Computed values

Calculations on the reaction C2H5* → C2H5(g) (desorption of a radical) at a surface Ga atom on GaAs (110) surface, otherwise clean (one As neighbor left uncapped, A_cell = 1.35 nm²) with HSE06-D3(BJ)//r2SCAN+rVV10 (remark: not checked against measurements) yield a desorption reaction energy of 1.26 eV.